DFT results

We ran HSE06 on r2SCAN+rVV10 geometries on a polar o-phase (Pca21) HfO2 (011) film with 6 layers of metal ions and vacuum on both sides (polar c axis, 37 Å² surface cell with 3 H2O adsorbed per face and 1 H⁺ moved from the P+ face to the P− face) (remark: not checked against measurements; some molecules are loosely bound and turn easily; sensitive to the arrangement of H; the k-mesh can miss a band edge) and found that its electron affinity E_vac − EC (bulk EC, surface with positive bound polarization charge) is 1.11 eV and its EA (bulk band edge, negative polar face) is 1.25 eV.